1. slab of Ge(111) whose top-layer atoms are each capped with one H, etch step (*Ge)GeH2Cl → *GeCl + GeH2(g) (GeH2 leaving), cell area 1.25 nm²: HSE06-D3(BJ)//r2SCAN+rVV10 with a ωB97M-V cluster correction (remark: r2SCAN+rVV10 missed its lab check on desorption) reaction energy (products separated) 2.12 eV
2. w-AlN, Ti_Al-Zr_Al complex, -1 charge state, S = 1/2, symmetry close to Cs: HSE06 (remark: the ground state is unsure) sum of Al atomic spin populations 0.21 electrons, sum of N atomic spin populations 0.26 electrons, sum of Ti atomic spin populations 0.10 electrons, sum of Zr atomic spin populations 0.43 electrons